Relaxed structures from a DFT study of Mn substituting for Si at the coincidence interface of Si-terminated CoSi2(111) with N-terminated WC-type TaN(0001)

They can include metastable forms and reference structures, such as a clean host or a free molecule. Learned potentials proposed many of the starting structures, and made any amorphous part.

A periodic cell (Co35MnN48Si69Ta36, net moment 3.8 μB), relaxed in r2SCAN with the first 45 atoms held:
189
Lattice="9.3964 3.255 0 -7.5171 6.51 0 -0.7754 0.2275 25.0582" pbc="T T T"
Ta 1.243 6.477 20.294
Ta -1.62 7.061 20.345
Ta -4.402 7.584 20.32
Ta 0.317 9.251 20.282
Ta 0.34 1.654 20.4
Ta -2.516 2.176 20.389
Ta 5.021 3.206 20.403
Ta 2.19 3.766 20.399
Ta -0.641 4.386 20.411
Ta -3.502 4.877 20.402
Ta -6.312 5.417 20.385
Ta 4.037 5.917 20.4
N -1.221 1.073 21.616
N 5.325 4.849 21.649
N 1.466 8.096 21.562
N -2.223 3.815 21.657
N -5.101 4.271 21.656
N -0.349 6.086 21.668
N -5.903 7.038 21.727
N -1.121 8.677 21.718
N 3.455 2.626 21.77
N 0.604 3.313 21.799
N 2.375 5.402 21.755
N -3.159 6.54 21.75
Si 0.085 7.573 22.545
Si -4.241 7.507 22.83
Si 1.646 4.193 22.98
Si -0.588 0.895 23.198
Si -2.207 4.074 23.346
Si 5.314 4.475 23.313
Si 3.679 7.435 23.266
Co -2.213 6.383 23.612
Co -6.064 6.495 23.664
Co 6.92 2.899 23.793
Co 3.489 3.047 23.754
Co 1.75 6.306 23.801
Co -0.223 3.015 23.899
Co -4.011 3.235 24.411
Si -0.274 5.268 24.539
Si -4.089 5.486 24.519
Si 1.522 8.485 24.531
Si -2.158 1.924 24.7
Si 1.625 2.029 24.684
Si 3.479 5.184 24.723
Si -2.314 8.387 24.719
Si -5.22 6.032 0.992
Si -1.39 5.995 0.985
Si 2.339 6.012 1.033
Si 0.404 9.217 1.049
Si 0.47 2.738 1.11
Si 4.204 2.754 1.094
Si 6.064 5.88 1.451
Co -3.303 4.871 1.692
Co 0.455 4.922 1.781
Co 2.317 8.18 1.766
Co -1.403 1.594 1.902
Co 2.349 1.63 1.867
Co 4.155 4.878 1.934
Co -1.466 8.118 1.875
Si -1.398 3.819 2.614
Si -3.325 7.013 2.64
Si 0.45 7.071 2.599
Si 4.168 7.097 2.629
Si 0.481 0.542 2.654
Si 6.074 3.74 2.698
Si 2.286 3.793 2.651
Si -3.322 4.84 4.091
Si 0.444 4.851 4.115
Si 2.324 8.131 4.11
Si -1.443 1.558 4.2
Si 2.318 1.588 4.163
Si 4.173 4.835 4.21
Si -1.454 8.086 4.174
Co -1.429 3.743 4.893
Co 2.293 3.743 4.944
Co -3.348 6.99 4.936
Co 0.47 7.019 4.888
Co 4.186 7.032 4.921
Co 0.455 0.505 4.968
Co 6.044 3.741 4.978
Si -1.425 5.927 5.59
Si 4.177 2.648 5.745
Si 2.316 5.924 5.701
Si 6.074 5.926 5.672
Si 0.437 9.178 5.675
Si 0.436 2.65 5.752
Si -5.218 5.915 5.76
Si -1.396 3.682 7.165
Si 2.314 3.711 7.171
Si 4.15 6.947 7.202
Si -3.384 7.032 7.219
Si 0.477 7.01 7.174
Si 0.435 0.483 7.261
Si 6.043 3.704 7.253
Co -1.423 5.951 7.849
Co 6.083 5.896 7.99
Co 0.424 9.159 7.967
Co 0.472 2.64 8.129
Co 4.117 2.632 8.138
Co 2.313 5.827 8.058
Co -5.238 5.82 8.155
Si -3.241 4.826 8.36
Si 0.351 4.833 8.612
Si -1.452 8.055 8.749
Si -1.436 1.567 8.815
Si 4.25 4.831 8.762
Si 2.213 8.001 8.818
Si 2.244 1.413 8.93
Mn 2.302 3.597 9.762
Si -1.533 5.79 10.114
Si 0.352 9.227 10.179
Si 6.033 5.761 10.262
Si 2.23 5.892 10.334
Si 4.334 2.525 10.442
Si -5.557 5.919 10.419
Co -3.583 4.802 10.465
Co 0.229 4.32 10.776
Co 4.165 4.824 11.107
Co -1.303 7.955 11.073
Co -1.508 1.488 11.162
Co 1.872 7.899 11.188
Co 2.371 1.472 11.405
Si -1.837 3.765 11.599
Si -3.293 6.724 11.589
Si 4.122 7.082 11.63
Si 0.186 6.345 11.702
Si 6.062 3.683 11.984
Si 2.092 3.834 12.246
Si -7.477 6.6 12.29
N -1.193 1.101 13.132
N -6.047 7.115 13.143
N -1.263 8.784 13.104
N 3.268 2.77 13.222
N 5.306 4.796 13.158
N 1.596 8.262 13.163
N 0.675 3.345 13.287
N -2.17 3.84 13.276
N -5.042 4.293 13.267
N 2.447 5.306 13.289
N -0.287 6.02 13.304
N -3.151 6.513 13.272
Ta -2.52 2.174 14.503
Ta 4.943 3.23 14.529
Ta -3.465 4.883 14.534
Ta -6.247 5.435 14.547
Ta 4.062 5.927 14.53
Ta 1.282 6.561 14.533
Ta -1.582 7.095 14.512
Ta -4.44 7.61 14.51
Ta 0.285 9.244 14.52
Ta 0.297 1.699 14.56
Ta -0.628 4.378 14.559
Ta 2.166 3.808 14.716
N -1.276 1.109 16.011
N -2.213 3.802 16.012
N -5.026 4.33 16.013
N 5.308 4.875 16.012
N -0.32 5.995 16.008
N -3.152 6.519 15.994
N -5.973 7.073 16.021
N 1.56 8.16 16.005
N -1.275 8.695 15.996
N 3.43 2.699 16.061
N 0.591 3.274 16.086
N 2.502 5.45 16.061
Ta -6.278 5.43 17.449
Ta 1.237 6.522 17.44
Ta -1.588 7.059 17.432
Ta -4.404 7.591 17.447
Ta 0.297 9.238 17.425
Ta 0.291 1.638 17.473
Ta -2.525 2.181 17.456
Ta 4.999 3.259 17.46
Ta 2.176 3.802 17.51
Ta -0.656 4.354 17.475
Ta -3.466 4.882 17.457
Ta 4.063 5.969 17.47
N 1.552 8.142 18.845
N -1.26 1.11 18.882
N 3.443 2.708 18.904
N 0.605 3.272 18.926
N -2.216 3.812 18.918
N -5.043 4.334 18.909
N 5.313 4.87 18.913
N 2.495 5.415 18.896
N -0.343 5.982 18.87
N -3.156 6.5 18.88
N -5.978 7.049 18.894
N -1.268 8.68 18.865

A periodic cell (Co35MnN48Si69Ta36, net moment 2.8 μB), relaxed in r2SCAN with the first 45 atoms held:
189
Lattice="9.3964 3.255 0 -7.5171 6.51 0 -0.7754 0.2275 25.0582" pbc="T T T"
Ta 1.243 6.477 20.294
Ta -1.62 7.061 20.345
Ta -4.402 7.584 20.32
Ta 0.317 9.251 20.282
Ta 0.34 1.654 20.4
Ta -2.516 2.176 20.389
Ta 5.021 3.206 20.403
Ta 2.19 3.766 20.399
Ta -0.641 4.386 20.411
Ta -3.502 4.877 20.402
Ta -6.312 5.417 20.385
Ta 4.037 5.917 20.4
N -1.221 1.073 21.616
N 5.325 4.849 21.649
N 1.466 8.096 21.562
N -2.223 3.815 21.657
N -5.101 4.271 21.656
N -0.349 6.086 21.668
N -5.903 7.038 21.727
N -1.121 8.677 21.718
N 3.455 2.626 21.77
N 0.604 3.313 21.799
N 2.375 5.402 21.755
N -3.159 6.54 21.75
Si 0.085 7.573 22.545
Si -4.241 7.507 22.83
Si 1.646 4.193 22.98
Si -0.588 0.895 23.198
Si -2.207 4.074 23.346
Si 5.314 4.475 23.313
Si 3.679 7.435 23.266
Co -2.213 6.383 23.612
Co -6.064 6.495 23.664
Co 6.92 2.899 23.793
Co 3.489 3.047 23.754
Co 1.75 6.306 23.801
Co -0.223 3.015 23.899
Co -4.011 3.235 24.411
Si -0.274 5.268 24.539
Si -4.089 5.486 24.519
Si 1.522 8.485 24.531
Si -2.158 1.924 24.7
Si 1.625 2.029 24.684
Si 3.479 5.184 24.723
Si -2.314 8.387 24.719
Si -1.388 6.017 0.988
Si 2.336 6.036 1.035
Si -5.217 6.056 0.994
Si 0.403 9.243 1.05
Si 0.465 2.766 1.112
Si 4.199 2.779 1.097
Si 6.057 5.913 1.458
Co -3.297 4.902 1.699
Co 0.451 4.946 1.788
Co 2.318 8.21 1.768
Co -1.411 1.623 1.906
Co 2.342 1.66 1.872
Co 4.149 4.905 1.943
Co -1.469 8.151 1.875
Si -1.402 3.844 2.638
Si -3.328 7.052 2.637
Si 0.45 7.105 2.589
Si 4.168 7.133 2.632
Si 0.473 0.577 2.668
Si 2.28 3.822 2.675
Si 6.067 3.776 2.713
Si -3.314 4.898 4.093
Si 0.438 4.901 4.125
Si 2.327 8.191 4.119
Si -1.449 1.616 4.208
Si 2.305 1.651 4.173
Si 4.162 4.902 4.226
Si -1.463 8.162 4.178
Co -1.438 3.786 4.931
Co -3.356 7.06 4.929
Co 0.463 7.089 4.864
Co 4.205 7.113 4.918
Co 0.444 0.571 4.992
Co 2.28 3.799 4.984
Co 6.039 3.819 5.001
Si -1.425 5.997 5.553
Si 2.321 6.003 5.669
Si 6.054 5.988 5.743
Si 0.424 9.244 5.698
Si 0.431 2.712 5.796
Si 4.169 2.726 5.761
Si -5.223 5.993 5.776
Si -1.432 3.727 7.207
Si -3.379 7.127 7.203
Si 0.48 7.113 7.152
Si 4.147 7.072 7.197
Si 0.423 0.559 7.293
Si 2.302 3.759 7.261
Si 6.027 3.813 7.287
Co -1.418 6.02 7.787
Co 2.346 5.956 7.969
Co 0.416 9.242 8.003
Co 4.145 2.708 8.144
Co 5.998 6.001 8.121
Co -5.247 5.961 8.198
Co 0.42 2.697 8.261
Si -3.244 4.96 8.333
Si 0.421 4.957 8.493
Si -1.461 8.111 8.758
Si 2.215 8.059 8.84
Si -1.525 1.599 8.858
Si 4.119 4.845 8.902
Si 2.326 1.612 8.952
Si -1.539 5.834 10.053
Si 0.35 9.18 10.241
Si 2.19 5.782 10.254
Si 4.156 2.626 10.45
Co -3.584 4.779 10.427
Si 5.938 5.745 10.374
Si -5.542 5.995 10.444
Si 0.43 2.245 10.523
Co 0.283 4.454 10.603
Co -1.411 7.96 11.058
Co -1.629 1.468 11.205
Co 1.906 7.812 11.208
Co 4.058 4.908 11.388
Co 2.397 1.494 11.593
Si -1.784 3.778 11.571
Si -3.267 6.68 11.595
Si 4.103 7.147 11.643
Si 0.163 6.394 11.689
Si 5.972 3.618 11.983
Mn -7.359 6.716 12.149
Si 1.895 3.825 12.188
N 1.61 8.19 13.143
N -1.286 8.746 13.098
N -1.277 1.117 13.16
N 3.243 2.722 13.238
N 5.264 4.776 13.152
N 2.454 5.256 13.23
N -2.159 3.839 13.253
N -5.026 4.302 13.282
N -0.302 5.988 13.286
N -3.132 6.476 13.284
N -5.937 7.12 13.283
N 0.657 3.308 13.374
Ta -2.535 2.167 14.491
Ta 4.942 3.216 14.535
Ta -3.464 4.866 14.537
Ta -6.271 5.428 14.528
Ta 4.055 5.914 14.52
Ta 1.273 6.529 14.5
Ta -1.572 7.084 14.518
Ta -4.403 7.596 14.537
Ta 0.298 9.227 14.477
Ta 0.282 1.655 14.559
Ta -0.635 4.361 14.568
Ta 2.171 3.785 14.706
N -1.283 1.094 16.001
N -2.212 3.79 16.014
N -5.031 4.32 16.01
N 5.301 4.867 16.008
N 2.504 5.435 16.049
N -0.32 5.981 16.006
N -3.144 6.502 16.008
N -5.974 7.059 16.03
N 1.558 8.143 15.986
N -1.271 8.685 15.993
N 3.432 2.691 16.068
N 0.594 3.258 16.089
Ta -6.281 5.42 17.444
Ta 1.237 6.514 17.43
Ta -1.585 7.051 17.433
Ta 0.296 9.228 17.413
Ta 0.289 1.629 17.474
Ta -2.526 2.171 17.452
Ta 5 3.252 17.46
Ta 2.176 3.794 17.508
Ta -0.655 4.343 17.477
Ta -3.467 4.873 17.459
Ta 4.061 5.962 17.465
Ta -4.404 7.581 17.455
N 1.551 8.136 18.84
N -1.262 1.104 18.879
N 3.444 2.705 18.906
N 0.605 3.267 18.927
N -2.217 3.807 18.918
N -5.045 4.329 18.908
N 5.313 4.867 18.912
N 2.494 5.411 18.894
N -0.34 5.976 18.87
N -3.155 6.494 18.882
N -5.979 7.043 18.895
N -1.265 8.676 18.864

A periodic cell (Co35MnN48Si69Ta36, net moment 3.6 μB), relaxed in r2SCAN with the first 45 atoms held:
189
Lattice="9.3964 3.255 0 -7.5171 6.51 0 -0.7754 0.2275 25.0582" pbc="T T T"
Ta 1.243 6.477 20.294
Ta -1.62 7.061 20.345
Ta -4.402 7.584 20.32
Ta 0.317 9.251 20.282
Ta 0.34 1.654 20.4
Ta -2.516 2.176 20.389
Ta 5.021 3.206 20.403
Ta 2.19 3.766 20.399
Ta -0.641 4.386 20.411
Ta -3.502 4.877 20.402
Ta -6.312 5.417 20.385
Ta 4.037 5.917 20.4
N -1.221 1.073 21.616
N 5.325 4.849 21.649
N 1.466 8.096 21.562
N -2.223 3.815 21.657
N -5.101 4.271 21.656
N -0.349 6.086 21.668
N -5.903 7.038 21.727
N -1.121 8.677 21.718
N 3.455 2.626 21.77
N 0.604 3.313 21.799
N 2.375 5.402 21.755
N -3.159 6.54 21.75
Si 0.085 7.573 22.545
Si -4.241 7.507 22.83
Si 1.646 4.193 22.98
Si -0.588 0.895 23.198
Si -2.207 4.074 23.346
Si 5.314 4.475 23.313
Si 3.679 7.435 23.266
Co -2.213 6.383 23.612
Co -6.064 6.495 23.664
Co 6.92 2.899 23.793
Co 3.489 3.047 23.754
Co 1.75 6.306 23.801
Co -0.223 3.015 23.899
Co -4.011 3.235 24.411
Si -0.274 5.268 24.539
Si -4.089 5.486 24.519
Si 1.522 8.485 24.531
Si -2.158 1.924 24.7
Si 1.625 2.029 24.684
Si 3.479 5.184 24.723
Si -2.314 8.387 24.719
Si -5.219 6.044 0.996
Si -1.387 6.006 0.988
Si 2.335 6.026 1.037
Si 0.472 2.756 1.113
Si 4.199 2.767 1.095
Si 0.405 9.232 1.051
Si 6.059 5.9 1.454
Co -3.3 4.887 1.699
Co 0.452 4.938 1.793
Co 2.317 8.197 1.771
Co -1.407 1.618 1.898
Co 2.346 1.643 1.876
Co 4.151 4.893 1.934
Co -1.468 8.132 1.87
Si -1.398 3.835 2.638
Si -3.324 7.032 2.637
Si 0.45 7.09 2.613
Si 4.167 7.117 2.627
Si 0.473 0.563 2.665
Si 2.282 3.81 2.666
Si 6.074 3.756 2.686
Si -3.303 4.876 4.094
Si 0.444 4.888 4.138
Si 2.326 8.159 4.126
Si -1.447 1.6 4.194
Si 2.305 1.615 4.181
Si 4.187 4.87 4.212
Si -1.454 8.112 4.166
Co -1.432 3.77 4.93
Co -3.336 7.026 4.934
Co 0.452 7.073 4.905
Co 4.216 7.075 4.915
Co 0.421 0.544 4.985
Co 2.309 3.777 4.962
Co 6.065 3.759 4.952
Si -1.432 5.956 5.63
Si 4.177 2.675 5.75
Si -5.217 5.966 5.731
Si 2.325 5.977 5.651
Si 6.07 5.954 5.705
Si 0.444 2.704 5.772
Si 0.437 9.214 5.753
Si -1.452 3.698 7.219
Si 6.038 3.744 7.154
Si 2.354 3.758 7.233
Si -3.362 7.043 7.227
Si 4.204 7.047 7.207
Si 0.425 7.068 7.184
Si 0.41 0.521 7.268
Co -1.485 5.887 7.904
Co 2.322 5.973 7.93
Co 4.218 2.69 8.148
Co 6.057 5.842 8.051
Co -5.238 5.97 8.063
Co 0.377 9.209 8.11
Co 0.511 2.708 8.177
Si 0.442 4.93 8.506
Si -3.361 4.822 8.647
Si -1.428 7.949 8.741
Si -1.35 1.618 8.774
Si 4.08 4.912 8.791
Si 2.278 8.089 8.771
Si 2.361 1.579 8.903
Mn 6.086 3.686 9.674
Si -1.463 5.815 10.173
Si 2.257 5.87 10.247
Si -3.361 2.73 10.299
Si -5.38 5.979 10.355
Si 0.496 2.328 10.457
Si 4.057 2.638 10.462
Co 0.428 4.543 10.645
Co -3.417 4.843 10.849
Co -1.446 1.349 11.044
Co 1.931 8.029 11.042
Co -1.302 8.092 11.02
Co 4.206 4.918 11.113
Co 2.418 1.507 11.537
Si -1.518 3.642 11.597
Si -3.123 6.911 11.614
Si 3.988 7.149 11.617
Si 0.254 6.539 11.697
Si 6.276 3.704 12.183
Si 2.011 3.864 12.21
Si -7.446 6.606 12.251
N -1.29 1.03 13.087
N 5.308 4.792 13.126
N 1.594 8.255 13.137
N -1.268 8.736 13.122
N 3.241 2.751 13.201
N -2.124 3.792 13.216
N -5.051 4.304 13.246
N -6.06 7.116 13.159
N 0.668 3.322 13.34
N 2.454 5.304 13.273
N -0.276 6.04 13.266
N -3.127 6.533 13.272
Ta -2.519 2.178 14.511
Ta 4.933 3.223 14.528
Ta -0.622 4.387 14.548
Ta -3.454 4.876 14.497
Ta -6.252 5.422 14.543
Ta 4.072 5.921 14.514
Ta 1.288 6.548 14.522
Ta -1.577 7.088 14.523
Ta -4.452 7.6 14.515
Ta 0.289 9.222 14.53
Ta 0.277 1.686 14.569
Ta 2.164 3.8 14.708
N -1.28 1.102 16.016
N -2.211 3.802 15.999
N -5.021 4.325 15.998
N 5.304 4.871 16.009
N -0.318 5.989 16.009
N -3.155 6.509 15.986
N -5.979 7.068 16.018
N 1.562 8.151 16.004
N -1.279 8.689 16.003
N 3.426 2.691 16.055
N 0.592 3.267 16.083
N 2.506 5.443 16.055
Ta -3.466 4.878 17.447
Ta -6.277 5.425 17.447
Ta 1.238 6.517 17.438
Ta -1.589 7.054 17.434
Ta -4.405 7.585 17.446
Ta 0.295 9.233 17.428
Ta 0.289 1.634 17.475
Ta -2.527 2.178 17.455
Ta 4.997 3.255 17.46
Ta 2.176 3.798 17.507
Ta -0.656 4.35 17.473
Ta 4.063 5.966 17.464
N 1.553 8.139 18.844
N -1.261 1.108 18.882
N 3.442 2.706 18.904
N 0.605 3.27 18.925
N -2.217 3.811 18.916
N -5.042 4.332 18.906
N 5.313 4.869 18.911
N 2.495 5.413 18.894
N -0.342 5.979 18.87
N -3.157 6.496 18.878
N -5.978 7.046 18.894
N -1.269 8.678 18.866

A periodic cell (Co35MnN48Si69Ta36, net moment 3.3 μB), relaxed in r2SCAN with the first 45 atoms held:
189
Lattice="9.3964 3.255 0 -7.5171 6.51 0 -0.7754 0.2275 25.0582" pbc="T T T"
Ta 1.243 6.477 20.294
Ta -1.62 7.061 20.345
Ta -4.402 7.584 20.32
Ta 0.317 9.251 20.282
Ta 0.34 1.654 20.4
Ta -2.516 2.176 20.389
Ta 5.021 3.206 20.403
Ta 2.19 3.766 20.399
Ta -0.641 4.386 20.411
Ta -3.502 4.877 20.402
Ta -6.312 5.417 20.385
Ta 4.037 5.917 20.4
N -1.221 1.073 21.616
N 5.325 4.849 21.649
N 1.466 8.096 21.562
N -2.223 3.815 21.657
N -5.101 4.271 21.656
N -0.349 6.086 21.668
N -5.903 7.038 21.727
N -1.121 8.677 21.718
N 3.455 2.626 21.77
N 0.604 3.313 21.799
N 2.375 5.402 21.755
N -3.159 6.54 21.75
Si 0.085 7.573 22.545
Si -4.241 7.507 22.83
Si 1.646 4.193 22.98
Si -0.588 0.895 23.198
Si -2.207 4.074 23.346
Si 5.314 4.475 23.313
Si 3.679 7.435 23.266
Co -2.213 6.383 23.612
Co -6.064 6.495 23.664
Co 6.92 2.899 23.793
Co 3.489 3.047 23.754
Co 1.75 6.306 23.801
Co -0.223 3.015 23.899
Co -4.011 3.235 24.411
Si -0.274 5.268 24.539
Si -4.089 5.486 24.519
Si 1.522 8.485 24.531
Si -2.158 1.924 24.7
Si 1.625 2.029 24.684
Si 3.479 5.184 24.723
Si -2.314 8.387 24.719
Si -5.217 6.043 0.99
Si -1.387 6.008 0.984
Si 2.342 6.023 1.031
Si 0.413 9.232 1.047
Si 0.469 2.756 1.106
Si 4.207 2.771 1.092
Si 6.067 5.897 1.452
Co -3.299 4.884 1.691
Co 0.456 4.938 1.778
Co 2.325 8.191 1.764
Co -1.402 1.611 1.897
Co 2.348 1.65 1.857
Co 4.16 4.895 1.935
Co -1.457 8.139 1.869
Si 0.484 0.56 2.64
Si -1.394 3.834 2.617
Si 2.289 3.814 2.644
Si -3.321 7.034 2.607
Si 0.458 7.09 2.589
Si 4.175 7.115 2.636
Si 6.078 3.762 2.699
Si 2.324 1.628 4.148
Si -3.309 4.873 4.083
Si 0.451 4.885 4.107
Si 2.34 8.165 4.106
Si -1.439 1.596 4.192
Si 4.184 4.889 4.211
Si -1.438 8.137 4.164
Co 0.457 0.542 4.948
Co -1.424 3.774 4.902
Co 2.301 3.787 4.936
Co -3.332 7.035 4.883
Co 0.483 7.061 4.875
Co 4.207 7.085 4.94
Co 6.056 3.795 4.985
Si -1.42 5.974 5.55
Si 0.449 2.684 5.729
Si 4.188 2.691 5.713
Si -5.202 5.983 5.744
Si 2.336 5.969 5.691
Si 6.081 5.97 5.704
Si 0.446 9.221 5.672
Si 0.438 0.51 7.246
Si -1.365 3.691 7.177
Si 2.332 3.755 7.173
Si -3.325 7.077 7.155
Si 0.502 7.078 7.154
Si 4.17 7.058 7.223
Si 6.016 3.753 7.259
Co -1.368 5.961 7.788
Co 2.358 5.932 8.034
Co 0.401 9.207 7.964
Co 0.522 2.646 8.14
Co 4.12 2.645 8.093
Co 6.086 5.975 8.056
Co -5.204 5.956 8.153
Si -3.211 4.926 8.312
Si 0.426 4.904 8.529
Si -1.462 8.065 8.722
Si -1.435 1.581 8.79
Si 4.238 4.863 8.752
Si 2.235 8.098 8.824
Mn 2.353 3.55 9.729
Si -1.521 5.8 10.057
Si 0.32 9.204 10.179
Si 0.59 2.033 10.332
Si 6.019 5.731 10.319
Si 2.193 5.911 10.307
Si 4.285 2.455 10.43
Co -3.592 4.79 10.402
Si -5.543 6.001 10.44
Co 0.238 4.372 10.669
Co 4.103 4.819 11.083
Co -1.329 7.937 11.058
Co -1.465 1.48 11.15
Co 1.865 7.915 11.203
Co 2.41 1.471 11.645
Si -1.82 3.782 11.58
Si -3.271 6.668 11.577
Si 4.104 7.103 11.615
Si 0.17 6.357 11.697
Si 6.007 3.656 11.961
Si 2.04 3.869 12.25
Si -7.483 6.606 12.29
N -1.271 8.771 13.097
N -1.203 1.082 13.15
N 3.243 2.743 13.207
N 5.306 4.778 13.162
N -6.061 7.096 13.187
N 1.592 8.253 13.175
N 0.678 3.336 13.326
N -2.163 3.829 13.258
N -5.047 4.284 13.262
N 2.436 5.304 13.297
N -0.291 6.008 13.299
N -3.148 6.486 13.267
Ta -2.522 2.165 14.5
Ta 4.936 3.22 14.527
Ta -3.468 4.87 14.529
Ta 4.058 5.917 14.526
Ta 1.273 6.553 14.537
Ta -1.587 7.091 14.511
Ta -4.441 7.595 14.522
Ta 0.276 9.234 14.522
Ta 0.291 1.69 14.581
Ta -0.632 4.372 14.562
Ta -6.254 5.417 14.558
Ta 2.165 3.796 14.725
N -1.281 1.101 16.015
N -2.215 3.795 16.011
N -5.028 4.321 16.015
N 5.304 4.869 16.01
N -0.324 5.989 16.01
N -3.155 6.51 15.993
N -5.976 7.064 16.028
N 1.556 8.152 16.01
N -1.281 8.689 15.998
N 3.429 2.688 16.064
N 0.591 3.268 16.092
N 2.5 5.443 16.065
Ta 1.235 6.517 17.442
Ta -1.591 7.054 17.433
Ta 0.293 9.232 17.426
Ta 0.288 1.633 17.479
Ta -2.528 2.176 17.456
Ta 4.997 3.254 17.461
Ta 2.175 3.797 17.514
Ta -0.659 4.349 17.477
Ta -3.468 4.876 17.457
Ta -6.28 5.424 17.452
Ta 4.061 5.964 17.47
Ta -4.405 7.584 17.451
N 1.55 8.139 18.846
N -1.262 1.107 18.883
N 3.443 2.705 18.906
N 0.604 3.27 18.929
N -2.218 3.809 18.918
N -5.043 4.33 18.91
N 5.312 4.868 18.913
N 2.494 5.412 18.897
N -0.344 5.979 18.872
N -3.157 6.496 18.881
N -5.979 7.046 18.897
N -1.269 8.677 18.866

A periodic cell (Co35MnN48Si69Ta36, net moment 3 μB), relaxed in r2SCAN with the first 45 atoms held:
189
Lattice="9.3964 3.255 0 -7.5171 6.51 0 -0.7754 0.2275 25.0582" pbc="T T T"
Ta 1.243 6.477 20.294
Ta -1.62 7.061 20.345
Ta -4.402 7.584 20.32
Ta 0.317 9.251 20.282
Ta 0.34 1.654 20.4
Ta -2.516 2.176 20.389
Ta 5.021 3.206 20.403
Ta 2.19 3.766 20.399
Ta -0.641 4.386 20.411
Ta -3.502 4.877 20.402
Ta -6.312 5.417 20.385
Ta 4.037 5.917 20.4
N -1.221 1.073 21.616
N 5.325 4.849 21.649
N 1.466 8.096 21.562
N -2.223 3.815 21.657
N -5.101 4.271 21.656
N -0.349 6.086 21.668
N -5.903 7.038 21.727
N -1.121 8.677 21.718
N 3.455 2.626 21.77
N 0.604 3.313 21.799
N 2.375 5.402 21.755
N -3.159 6.54 21.75
Si 0.085 7.573 22.545
Si -4.241 7.507 22.83
Si 1.646 4.193 22.98
Si -0.588 0.895 23.198
Si -2.207 4.074 23.346
Si 5.314 4.475 23.313
Si 3.679 7.435 23.266
Co -2.213 6.383 23.612
Co -6.064 6.495 23.664
Co 6.92 2.899 23.793
Co 3.489 3.047 23.754
Co 1.75 6.306 23.801
Co -0.223 3.015 23.899
Co -4.011 3.235 24.411
Si -0.274 5.268 24.539
Si -4.089 5.486 24.519
Si 1.522 8.485 24.531
Si -2.158 1.924 24.7
Si 1.625 2.029 24.684
Si 3.479 5.184 24.723
Si -2.314 8.387 24.719
Si -1.371 6.017 0.986
Si 2.355 6.037 1.035
Si -5.2 6.057 0.994
Si 0.424 9.242 1.048
Si 0.484 2.766 1.109
Si 4.217 2.78 1.096
Si 6.094 5.915 1.456
Co -3.278 4.903 1.697
Co 0.473 4.948 1.785
Co 2.339 8.209 1.767
Co -1.382 1.62 1.905
Co 2.365 1.662 1.867
Co 4.18 4.91 1.934
Co -1.446 8.151 1.873
Si -1.373 3.846 2.632
Si -3.303 7.053 2.629
Si 0.473 7.105 2.589
Si 4.196 7.135 2.629
Si 0.504 0.576 2.66
Si 2.31 3.827 2.66
Si 6.097 3.777 2.705
Si -3.27 4.901 4.088
Si 0.486 4.906 4.121
Si 2.373 8.19 4.115
Si -1.398 1.621 4.203
Si 2.353 1.66 4.167
Si 4.22 4.913 4.216
Si -1.414 8.166 4.175
Co -1.389 3.792 4.92
Co -3.306 7.063 4.917
Co 0.512 7.091 4.867
Co 4.253 7.113 4.916
Co 0.497 0.571 4.977
Co 2.346 3.816 4.962
Co 6.093 3.826 4.99
Si -1.377 5.998 5.551
Si 4.227 2.732 5.745
Si 2.373 6.008 5.681
Si 6.11 5.995 5.737
Si 0.479 9.249 5.687
Si 0.498 2.723 5.759
Si -5.167 5.994 5.764
Si -1.351 3.739 7.191
Si 2.398 3.8 7.237
Si -3.298 7.125 7.182
Si 0.544 7.126 7.156
Si 4.216 7.067 7.194
Si 0.494 0.562 7.266
Si 6.096 3.829 7.272
Co -1.346 6.024 7.788
Co 2.406 5.986 7.997
Co 0.475 9.263 7.99
Co -3.319 2.747 8.125
Co 4.233 2.714 8.126
Co 0.539 2.723 8.172
Co -5.175 5.957 8.176
Si -3.171 4.961 8.325
Si 0.496 4.963 8.505
Si -1.385 8.114 8.747
Si -1.393 1.64 8.802
Si 2.27 8.094 8.846
Si 2.437 1.605 8.882
Si 4.188 4.857 8.893
Si -1.479 5.84 10.046
Si 0.363 9.246 10.214
Si 2.272 5.786 10.285
Si 0.669 2.253 10.417
Si 4.283 2.642 10.438
Co -3.534 4.756 10.414
Si 6.056 5.708 10.364
Si -5.453 6.012 10.429
Co 0.31 4.426 10.623
Co -1.305 1.589 11.098
Co -1.314 7.945 11.081
Co 1.93 7.897 11.184
Co 4.178 4.914 11.371
Co 2.507 1.524 11.576
Si -1.785 3.826 11.589
Si -3.208 6.662 11.58
Si 4.123 7.164 11.638
Si 0.229 6.364 11.705
Mn 6.188 3.67 12.019
Si 1.92 3.837 12.209
Si -7.468 6.604 12.266
N -1.233 1.07 13.098
N 3.213 2.718 13.195
N 5.224 4.845 13.187
N -6.064 7.092 13.176
N 1.593 8.248 13.166
N -1.299 8.644 13.156
N -2.173 3.818 13.26
N -5.049 4.318 13.287
N 2.424 5.271 13.262
N -0.291 5.98 13.292
N -3.157 6.463 13.272
N 0.651 3.309 13.367
Ta -2.539 2.154 14.499
Ta 4.945 3.221 14.483
Ta -3.476 4.863 14.541
Ta 4.039 5.929 14.524
Ta 1.267 6.545 14.525
Ta -1.589 7.061 14.513
Ta -4.45 7.589 14.51
Ta 0.262 9.221 14.51
Ta 0.275 1.677 14.579
Ta -0.644 4.355 14.571
Ta -6.267 5.424 14.563
Ta 2.162 3.783 14.708
N -1.291 1.093 16.011
N 3.428 2.684 16.049
N -2.221 3.786 16.016
N -5.035 4.32 16.02
N 5.294 4.867 16.003
N -0.325 5.979 16.012
N -3.163 6.506 15.998
N -5.982 7.063 16.026
N 1.546 8.147 16.004
N -1.287 8.68 15.991
N 0.589 3.261 16.091
N 2.492 5.436 16.056
Ta 1.23 6.512 17.439
Ta -1.594 7.05 17.432
Ta -4.409 7.583 17.447
Ta 0.287 9.227 17.422
Ta 0.283 1.629 17.478
Ta -2.534 2.171 17.454
Ta 4.992 3.25 17.451
Ta 2.172 3.793 17.507
Ta -0.661 4.343 17.479
Ta -3.473 4.873 17.46
Ta -6.286 5.421 17.453
Ta 4.055 5.96 17.468
N 1.547 8.136 18.845
N -1.266 1.104 18.882
N 3.441 2.704 18.903
N 0.603 3.268 18.928
N -2.221 3.806 18.919
N -5.047 4.329 18.91
N 5.309 4.865 18.911
N 2.491 5.41 18.895
N -0.345 5.976 18.872
N -3.16 6.495 18.881
N -5.98 7.045 18.896
N -1.273 8.675 18.863
